First-principles data

We ran rev-vdW-DF2 on the reaction Hf(NH2)I4* → HfI4* + NH2* on Hf/N-terminated HfN(100) and found that its Hf-N bond length in the transition state (breaking bond) is 2.95 Å, its transition-state imaginary-mode wavenumber with immobile slab atoms, sign dropped is 177 cm⁻¹, its net atomic Bader charges summed over the adsorbate in the transition state is -1.29 e and its ZPE(TS) − ZPE(reactant state) is -0.01 eV.

When an O atom (bonded to 1 Si at 1.64 Å, 1 Hf at 2.16 Å and 1 Zr at 2.21 Å; 3.0 Å from the defect's centre; 0.1 Å into the orthorhombic Hf0.5Zr0.5O2 from the interface) at an O vacancy with added H (charge +1; 0.8 Å into the orthorhombic Hf0.5Zr0.5O2 from the interface) in a stack of orthorhombic-phase (100) Hf$_{0.5}$Zr$_{0.5}$O$_{2}$ on top of a-SiO$_{2}$ is calculated with HSE06 ΔSCF (remark: atoms' shifts narrowly missed their lab check; one small model of the interface; the alloy is an ordered stand-in), the ΔE$_{B}$(O 1s) relative to the same atom in the defect-free system is 0.36 eV.

When the reaction Hf(SCH3)3* + Cl* + CH3SH(g) → Hf(SCH3)4* + HCl(g) at a top Hf atom (originally bonded to 4 O and 3 Cl) on chlorinated m-HfO$_{2}$($\bar{1}$11) with 9.2 Cl/nm² (1.31 nm^2 surface supercell) is calculated with rev-vdW-DF2//r2SCAN+rVV10 (remark: not checked against measurements; includes the strain of a crowded layer; may include a rearrangement of the surface), the ΔE of ligand uptake is 0.61 eV.

We ran DFT-PBEsol on F in hcp Ru at the symmetric tilt grain boundary with boundary plane (11$\bar{2}$3) and rotation axis [1$\bar{1}$00] (solute coverage of one atom per 0.83 nm²) (remark: only its sign in r2SCAN was checked against measurements) and found that its change in ideal work of separation per segregant atom, Rice-Wang thermodynamic model, segregant at its most favourable site on either fracture surface (negative if embrittling) is -3.80 eV.

When an O atom (bonded to 3 In and 1 Ga; 2.77 Å from the defect) at an O vacancy with one H 3.0 Å away (charge +1; as H on metal; the missing O was bonded to 2 In and 2 Ga; the metals nearest to the vacant site are In at 2.2 Å, Ga at 2.4 Å, Ga at 2.4 Å, In at 2.8 Å and Ga at 3.4 Å) in a-InGaO (In:Ga = 1:1) is calculated with DFT-r2SCAN (remark: not checked against measurements; a learned potential made the glass; without the cell's charged background, about 0.2 eV higher per unit of positive charge; with the core hole its sign may differ), the initial-state O 1s binding energy relative to the average for oxygen in the defect-free film is -0.40 eV and the change in the atom's initial-state O 1s binding energy on introducing the defect is -0.08 eV.

When the 108 O atoms in a-InGaO (In:Ga = 2:1) (defect-free quenched configuration #8) is calculated with HSE06 on r2SCAN geometries (remark: such values missed their lab check; a learned potential made the glass), the mean absolute ¹⁷O NQCC (C_Q) over all O nuclei is 3.55 MHz, the mean absolute ¹⁷O C_Q of the 43 OM3 sites (M = metal) is 4.88 MHz and the mean absolute ¹⁷O C_Q of the 64 OM4 sites (M = metal) is 2.69 MHz.

When CHCCHCC* dissociation to CCCHCC* and H* on the Al/Co-terminated CoAl(110) surface at a preadsorbed Al coverage of 14.3 nm⁻² (cell cross-section 0.91 nm^2) is calculated with rev-vdW-DF2 (remark: the surface itself rearranges), the C-H bond length in the transition state (breaking bond) is 1.76 Å, the transition-state imaginary-mode wavenumber with immobile slab atoms, sign dropped is 1050 cm⁻¹ and the ZPE(TS) − ZPE(reactant state) is -0.16 eV.

We ran DFT-HSE06 on interstitial O near the interface of SiO2 on Si(111) (9.0 Å into the Si from interface 2, bonded to 2 Si at charge 0, Fermi level at the VBM of Si, against O2 molecules) (remark: one site in one model; not checked against measurements) and found that its formation energy, charge state 0 is -2.60 eV.

We ran HSE06 ΔSCF on r2SCAN geometries on Be on Ga's site next to P on N's site in wurtzite GaN in P63mc (charge -1, atom: Be with 3 N at 1.78 to 1.79 Å and 1 P at 2.08 Å, part of the defect) (remark: such values missed their lab check, which had only other elements) and found that its Be 1s XPS chemical shift vs. Be on the Ga site (q = -1) is -0.56 eV.

We ran DFT-r2SCAN on an In atom (with a share of the trapped electrons; neighbours O at 2.12, 2.13, 2.23 and 2.34 Å; nearest metal In at 2.90 Å; 1.53 Å from the defect) at an O vacancy (charge 0; the missing O was bonded to 3 In; nearest metals In at 1.5 Å, In at 1.9 Å, In at 2.7 Å, In at 2.8 Å and Zn at 2.9 Å) in amorphous In-Zn oxide (In:Zn = 5:1) (remark: a learned potential made the glass) and found that its excess s-electron population in the atomic sphere over that of the same atom in the absence of the defect is 0.11.

When the band of the antisymmetric C-H stretch of CH3 bonded to C (4 modes per cell) at the reacting site after the step O-H* + SiMe3(NEt2) → O-SiMe2(NEt2)* + CH4 on amorphous SiO$_{2}$ with 4.1 OH/nm² (supercell cross-section 1.5 nm²) is calculated with r2SCAN+rVV10 (remark: such values missed their lab check in r2SCAN+rVV10; one small patch, and a learned potential made the glass; the product may have lower forms), the harmonic vibrational frequency (intensity-weighted average) is 3104 cm⁻¹, the ν$_{anh}$ (Morse estimate) is 2977 cm⁻¹ and the ω$_{harm}$ (D in place of H) is 2298 cm⁻¹.

When B on Si's site next to a vacancy of N in beta-Si3N4 in P63/m (on the N site with 3 Si neighbours at a mean 1.73 Å, net spin 0 μB at charge +2 and 1 μB at charge +1) is calculated with DD-r2SCAN (remark: one charge is never the lowest (negative U); such barriers missed their lab check, and real ones can be far lower), the Marcus barrier height for electron trapping at the defect with charge +2 is 0.89 eV, the classical activation energy for hole capture at charge +1, from the CC diagram is 0.00 eV and the activation barrier for capture of a hole at charge +1, Marcus model is 0.00 eV.

We ran LC-ωPBE-D3(BJ)/SMD//B3LYP-D4 on the aqueous cleavage of the Si-C bond of Si(OSiH3)2(OH)-CH3 (a cluster model of a low-k organosilicate) by NH2O⁻ (3 further explicit waters, etchant at 1 mol/L, an alternative to the lowest path found, associative path) (remark: this method missed its lab check) and found that its Gibbs free energy of activation ΔG‡ at 25 °C for the greatest climb from the reactants or any previously reached minimum is 160.8 kJ mol⁻¹.

When an O atom (bonded to 3 Ga; to 1 In and 2 Ga without the defect; 2.69 Å from the defect) at an O vacancy with one H 6.0 Å away (charge -1; as H on metal; the missing O was bonded to 1 In and 2 Ga; the metals nearest to the vacant site are In at 2.0 Å, Zn at 2.3 Å, Ga at 2.5 Å, Ga at 3.0 Å and In at 3.1 Å) in amorphous In-Ga-Zn-O (In:Ga:Zn = 2:3:1) is calculated with DFT-r2SCAN (remark: such values missed their lab check; a learned potential made the glass; it may ionize in a larger cell; metals trap two of the electrons, and in HSE06 such forms are almost never as stable as charge +1), the ¹⁷O quadrupole coupling constant (C_Q) is 4.48 MHz and the quadrupolar asymmetry parameter η$_{Q}$ is 0.03.

We ran HSE06 on r2SCAN geometries on an O atom (bonded to 1 Ga and 3 Zn at 1.90 to 2.05 Å) in amorphous Ga-Zn oxide (Ga:Zn = 1:1) (defect-free, quenched sample 5) (remark: such values missed their lab check; a learned potential made the glass) and found that its ¹⁷O quadrupole coupling constant (C_Q) is 1.23 MHz.

When a N atom occupying an O lattice site adjacent to a F atom occupying an O lattice site in MgO in Fm$\bar{3}$m (charge +1, spin 1/2, about C2 symmetry, nucleus: O with 6 Mg at 2.08 to 2.15 Å, 2.92 Å from the atom with the most spin, mean of 2 alike) is calculated with r2SCAN on HSE06 geometries (remark: in a test radical the isotropic part was over 25% off the all-electron value), the Fermi contact hyperfine coupling a$_{iso}$ of ¹⁷O is -9.24 MHz and the ¹⁷O anisotropic HFCC A$_{aniso}$ (A∥ = A$_{iso}$ + 2A_aniso) is -6.15 MHz.

We ran LAK with a full core hole on r2SCAN geometries on a random O atom in low-density amorphous InGaZnO$_{4}$ (5.24 g/cm³) (no defects) (remark: such values missed their lab check; a learned potential made the glass) and found that its O K-edge onset (σ = 0.25 Mb, 1 eV broadening, calibrated to expt. ZnO peak, avg. of 64 sites) is 532.04 eV, its O K-edge onset (σ = 0.25 Mb, 1 eV broadening, calibrated to expt. ZnO peak, min. of 64 sites) is 531.27 eV, its O K-edge onset (σ = 0.25 Mb, 1 eV broadening, calibrated to expt. ZnO peak, max. of 64 sites) is 533.19 eV, its standard deviation (1σ) of the O K-edge absorption onset over 64 sites is 0.48 eV, its mean E$_{onset}$ at the O K edge (6 sites bonded to 2 Ga + 1 Zn, threshold 0.25 Mb, broadening 1 eV, calibrated to expt. ZnO peak) is 532.59 eV and its mean O K-edge NEXAFS onset of the 3 sites having 3 Ga as bonded neighbours (threshold of 0.25 Mb, spectra broadened by 1 eV and calibrated to the experimental peak of ZnO) is 533.00 eV.

We ran binary-encounter-Bethe (BEB) theory on G0W0 levels//ωB97X-D3(BJ) on gaseous LaCp2 (name: bis(cyclopentadienyl)lanthanum) (remark: not checked against measurements) and found that its total electron ionization (EI) cross-section maximum is 33.1 Å² and its electron energy E$_{max}$ at peak ionization cross section is 64 eV.

When a free-standing (001) film of 6 cation layers cut from tetragonal (P42/nmc) Hf0.5Zr0.5O2 (indexed on a 3.6 × 3.6 × 5.2 Å cell, Hf and Zr in alternate planes, at +1.5% biaxial strain, bare) is calculated with one-shot HSE06 on r2SCAN+rVV10 orbitals and geometries (remark: not checked against measurements; it may have no barrier to the lower form; only metastable), the surface energy (mean of both faces, relative to the equally strained crystal) is 1.18 J/m2 and the energy with respect to strain-free monoclinic bulk (P21/c) is 481.0 meV per cation.

When a substitutional S dopant adjacent to a substitutional B dopant in cubic diamond (C) (charge -1, atom: C with 3 C at 1.53 to 1.54 Å and 1 B at 1.55 Å, 1.5 Å from the defect) is calculated with r2SCAN ΔSCF (remark: such values missed their lab check; one k-point can split like atoms by about 0.3 eV), the binding-energy shift of the C 1s photoemission peak from its position in the defect-free material is -1.98 eV, the C 1s BE shift due to initial-state effects, relative to the perfect lattice is -1.97 eV and the final-state term of the C 1s CLS (referenced to the defect-free bulk) is -0.01 eV.

When wurtzite AlN with Zn on 16.7% of the cation sites and Ti on 16.7% of the cation sites ((0001) film at +3% biaxial strain, one quasi-random Al32Zn8Ti8N48 cell, uniform polarization reversal through the layered hexagonal structure) is calculated with DFT-r2SCAN (remark: not checked against measurements), the ferroelectric switching barrier is 152.0 meV per formula unit, the energy of the switched state relative to the initial state, with the dopant sites unchanged is -2.4 meV per formula unit and the ferroelectric polarization P$_{s}$ along c, half of the total reversal 2P_s is 113.6 μC/cm2.

We ran TASK on a V_O–H pair near the monoclinic HfO$_{2}$(001)/amorphous SiO$_{2}$ heterointerface (d = 0.7 Å from interface 1 into m-HfO$_{2}$) (remark: one site in one model; the passivant doesn't stay bonded at the defect; includes a wider rearrangement of the stack; its depth differs with its charge; the same calculation in HSE06 missed its lab check) and found that its (+3/+1) charge transition level above the VBM of monoclinic HfO$_{2}$ is 2.75 eV.

When an isolated pair of neutral Lu atoms (lowest electronic state found, head-on collision, by centre-of-mass energy) is calculated with scalar-relativistic r2SCAN (remark: not checked against measurements), the r$_{min}$ at 1000 eV is 0.745 Å and the r$_{min}$ at 3000 eV is 0.567 Å.

We ran rev-vdW-DF2 on cyclopentadienyl tris(dimethylamino)hafnium on the clean Pd(111) surface (adsorbed without dissociation, 0.95/nm²) (remark: the same calculation in r2SCAN+rVV10 missed its lab check) and found that its binding energy to the surface (negative if bound) is -2.34 eV.